Task: estimate the HSE06 result for Sr$_{16}$ErSc$_{15}$O$_{40}$ (Cm, No. 8) (remark: 4f levels left out).
Answer: calculated minimum direct energy gap 5.44 eV and calculated E$_{gap}$ with SO coupling 5.34 eV